* MoW2SiGe5 (C2): DFT-LDA theoretical VBM–CBM gap 0.0 eV
* TiGeSb (P4/nmm): DFT (PBE) average DOS within approximately ±0.2 eV of the Fermi level 0.446 states/eV per atom